Within r2SCAN+rVV10, Ba6SeS5 in C2/m (at 300 K) is found to have a 50% thermal conductivity accumulation frequency of 34 cm⁻¹ and a 90% thermal conductivity accumulation frequency of 80 cm⁻¹.

Within DFT (r2SCAN), Co5 Ga3 in Cmmm is found to have a phonon contribution to the Helmholtz free energy (T = 50 K) of 36 meV per atom, a phonon contribution to the Helmholtz free energy (T = 100 K) of 34 meV per atom, a phonon contribution to the Helmholtz free energy (T = 200 K) of 20 meV per atom, a phonon contribution to the Helmholtz free energy (T = 298 K) of -5 meV per atom, a phonon contribution to the Helmholtz free energy (T = 600 K) of -123 meV per atom and a phonon contribution to the Helmholtz free energy (T = 1000 K) of -339 meV per atom.

Within DFT (r2SCAN), Al1 B1 Li2 O4 in P21/c is found to have an avg. on-site spring constant k of Li of 77 N/m, an avg. on-site spring constant k of Al of 477 N/m, an avg. on-site spring constant k of B of 634 N/m and an avg. on-site spring constant k of O of 340 N/m.

Within r2SCAN and r2SCAN+rVV10, Mg3ZnTe4 in P-43m (remark: signs depend on the cell's orientation) is found to have an ionic contribution to the electro-optic coefficient r41 of 0.17 pm/V.

Holes in Ag2HgSiTe4 in I-42m was studied in r2SCAN+SOC (remark: The undoped crystal's own electrons and holes change the coefficient by 10 μV/K or more up to 10¹⁸ per cm³ at 300 K, up to 10¹⁹ at 600 K and up to 10²⁰ at 900 K, and the second set's often at heavier doping and lower temperature too. Those values, of which some even have their sign reversed, hang on the gap, and on giving electrons and holes the same relaxation time. r2SCAN usually makes a gap too narrow. HSE06 gives these bands a gap of 0.48 eV), where its Seebeck coefficient (1e+18 cm⁻³ doping, 300 K) equals 160 μV/K, its Seebeck coefficient (1e+19 cm⁻³ doping, 300 K) equals 227 μV/K, its Seebeck coefficient (1e+20 cm⁻³ doping, 300 K) equals 103 μV/K and its Seebeck coefficient (1e+21 cm⁻³ doping, 300 K) equals 50 μV/K.

Within r2SCAN and r2SCAN+rVV10, Ba1 S1 Se2 in P-421m is found to have a frequency of the highest polar LO mode of 365 cm⁻¹.

Within DFT (r2SCAN), Ge4 Ni3 Pd1 Y2 in P-4m2 is found to have a superconducting Tc (mu* = 0.10) of 0.99 K and a superconducting Tc (mu* = 0.16) of 0.19 K.

Ag2ZnSnTeS3 in Cm (at 300 K) was studied in r2SCAN+rVV10, where its frequency at 50% cumulative lattice thermal conductivity for 100 nm grains equals 53 cm⁻¹ and its frequency at 90% cumulative lattice thermal conductivity for 100 nm grains equals 139 cm⁻¹.

HgAsP in R3m was studied in DFT (r2SCAN), where its ordinary index of refraction no (E ⊥ c) equals 3.841 and its refractive index nc (E ∥ c) equals 3.247.

Within PBEsol+SOC, half-Heusler MgPdSb is found to have an ωp of 6.0 eV, a Fermi-surface rms of the electron group velocity of 0.82 ×10⁶ m/s, an ω_log of 13 meV, a λ-weighted rms phonon frequency √⟨ω²⟩ of 16 meV, a product λ⟨ω²⟩ of electron-phonon coupling strength and mean-square phonon energy of 91 meV² and a phonon energy at which the cumulative electron-phonon coupling λ(ω) reaches half its total of 14 meV.

Within r2SCAN+SOC, Ba2ZrS4 in I4/mmm (remark: The undoped crystal's own electrons and holes change the coefficient by 10 μV/K or more up to 10¹⁹ per cm³ at 900 K, and the second set's often at heavier doping and lower temperature too. Those values, of which some even have their sign reversed, hang on the gap, and on giving electrons and holes the same relaxation time. r2SCAN usually makes a gap too narrow. HSE06 gives these bands a gap of 1.35 eV) is found to have a S (undoped, 600 K) of -502 μV/K and a S (undoped, 900 K) of -377 μV/K.

Within DFT (r2SCAN), B3 F3 Li2 O4 in P212121 is found to have an average vibrational frequency of the lithium atoms of 393 cm⁻¹, an average vibrational frequency of the boron atoms of 903 cm⁻¹, an average vibrational frequency of the oxygen atoms of 593 cm⁻¹ and an average vibrational frequency of the fluorine atoms of 340 cm⁻¹.

Al3 Ca3 N5 in P-1 (temp. 300 K) was studied in DFT (r2SCAN), where its a-axis lattice thermal conductivity of a single 100 nm grain equals 4.0 W/(m·K), its κL along b in a single 100 nm grain equals 3.3 W/(m·K) and its lattice thermal conductivity κL of an individual 100 nm crystallite along the c axis equals 3.9 W/(m·K).

Ge1 Li1 Nd1 O4 in Pbcn was studied in DFT (r2SCAN), where its frequency of the highest polar LO mode equals 836 cm⁻¹.

Ba1 O5 Pd1 Sm2 in P4/mbm was studied in DFT (r2SCAN) (remark: 4f levels left out), where its calculated smallest direct band-gap energy Eg,dir equals 2.73 eV.

Experiment gives B1 H4 Na1 O4 (P-1) a refractive index of 1.484 (at 589 nm, greatest principal value). B1 H4 Na1 O4 in P212121 was studied in hybrid DFT (HSE06), where its optical permittivity ε_opt equals 2.23, its refractive index n equals 1.49, its refractive index anisotropy (Δn) equals 0.026, its sub-gap reflectivity R equals 0.039 and its αel equals 5.64 Å³ per formula unit.

As1 Bi1 Te3 in P21/m was studied in HSE06+SOC, where its undoped Seebeck coefficient at 300 K in the density-of-states scattering model equals -321 μV/K, its undoped Seebeck coefficient at 600 K in the density-of-states scattering model equals -269 μV/K and its undoped Seebeck coefficient at 900 K in the density-of-states scattering model equals -217 μV/K.

Ag1 Cd2 Ga1 Te4 in I-42m was studied in r2SCAN and r2SCAN+rVV10 (remark: signs depend on the cell's orientation), where its linear EO (Pockels) coefficient r41 equals 6.37 pm/V and its linear EO (Pockels) coefficient r63 equals 5.94 pm/V.

Ag2 Mn1 Se4 Sn1 in Pmn21 was studied in r2SCAN+rVV10, where its rms atomic displacement of silver per Cartesian direction at 0 K equals 0.058 Å, its rms atomic displacement of manganese per Cartesian direction at 0 K equals 0.055 Å, its rms atomic displacement of tin per Cartesian direction at 0 K equals 0.042 Å and its rms atomic displacement of selenium per Cartesian direction at 0 K equals 0.049 Å.

Conduction-band electrons in Mo1 S2 in P63/mmc was studied in r2SCAN+SOC, where its (S²σ/τ)_max at T = 300 K subject to abs(S) ≥ 100 μV/K equals 23 ×10¹⁰ W/(m K² s).

K2 O7 S2 in C2/c was studied in DFT (r2SCAN), where its maximum phonon frequency equals 1344 cm⁻¹, its maximum ωLO(Γ) equals 1344 cm⁻¹, its average phonon frequency ⟨ω⟩ equals 463 cm⁻¹, its Debye characteristic temperature from the first moment of the phonon spectrum equals 887 K, its widest gap in the phonon density of states equals 244 cm⁻¹ and its zero-point energy equals 86.0 meV per atom.

Ag1 Ca2 O8 Rh3 in R3m was studied in DFT (r2SCAN), where its average vibrational frequency of the silver atoms equals 88 cm⁻¹, its average vibrational frequency of the calcium atoms equals 231 cm⁻¹, its average vibrational frequency of the rhodium atoms equals 252 cm⁻¹ and its average vibrational frequency of the oxygen atoms equals 450 cm⁻¹.

Within r2SCAN+SOC, hole transport in β-La2WO6 in P212121 (remark: The holes are so heavy that they may hop rather than move in bands, which the calculation assumes) is found to have a Seebeck coefficient (1e+18 cm⁻³ doping, 600 K) of 781 μV/K, a Seebeck coefficient (1e+19 cm⁻³ doping, 600 K) of 583 μV/K, a Seebeck coefficient (1e+20 cm⁻³ doping, 600 K) of 384 μV/K and a Seebeck coefficient (1e+21 cm⁻³ doping, 600 K) of 186 μV/K.

KSrVO4 in P212121 was studied in DFT (r2SCAN), where its avg. on-site spring constant k of K equals 47 N/m, its avg. on-site spring constant k of Sr equals 104 N/m, its avg. on-site spring constant k of V equals 840 N/m and its avg. on-site spring constant k of O equals 225 N/m.

Within DFT (r2SCAN), B4 Ba1 O12 Sb2 in C2/c is found to have an average vibrational frequency of the barium atoms of 80 cm⁻¹, an average vibrational frequency of the antimony atoms of 249 cm⁻¹, an average vibrational frequency of the boron atoms of 904 cm⁻¹ and an average vibrational frequency of the oxygen atoms of 523 cm⁻¹.

Conduction-band electrons in 1T-PtS2 in P-3m1 was studied in HSE06+SOC, where its maximum S²σ/τ at 300 K equals 51 ×10¹⁰ W/(m K² s), its maximum S²σ/τ at 600 K equals 130 ×10¹⁰ W/(m K² s) and its maximum S²σ/τ at 900 K equals 190 ×10¹⁰ W/(m K² s).

Within r2SCAN+rVV10 and r2SCAN, Bi3InSe6 in Cmc21 is found to have a max. longitudinal piezo coefficient e of 1.92 C/m2, a highest longitudinal piezoelectric charge constant d of 61.9 pC/N, a largest piezoelectric shear constant d of 149 pC/N, a max. longitudinal piezo voltage constant g of 74.8 mV m/N, a square of the maximum thickness-mode electromechanical coupling factor of 6.9 % and a maximum thickness-shear electromechanical coupling coefficient k² of 17.1 %.

Within r2SCAN+rVV10, Ag2 Ba2 P1 Sb1 in P-6m2 (temp. 600 K) (remark: These force constants put the top of the spectrum at 240 cm⁻¹, where frozen waves give 228, so the fit is doubtful) is found to have a third-order force as a percentage of the second-order force for classical thermal displacements of 30, a 100 × τ_4ph⁻¹/τ_total⁻¹ for heat-carrying modes of 21 and a percent of lattice heat conduction due to interband phonon tunneling of 10.

Within DFT (r2SCAN), Nb3Al2C in P4132 (at 600 K) is found to have a median mean free path of heat-carrying phonons of 28 nm, a κ-weighted median phonon speed of 4.0 km s⁻¹ and a median relaxation time τ of the heat carriers of 7.7 ps.

Al1 Lu3 O6 in R-3 was studied in DFT (r2SCAN), where its frequency of the highest polar LO mode equals 676 cm⁻¹.

δ-TaON was studied in DFT (r2SCAN), where its powder SHG coefficient equals 26.2 pm/V, its d_max for E(2ω) ∥ E(ω) equals 29.8 pm/V and its nonlinear optical Miller delta δM equals 0.142 pm/V.

Within DFT (r2SCAN), stannite Cu2FeSnS4 is found to have an avg. on-site spring constant k of Cu of 63 N/m, an avg. on-site spring constant k of Fe of 127 N/m, an avg. on-site spring constant k of Sn of 195 N/m and an avg. on-site spring constant k of S of 142 N/m.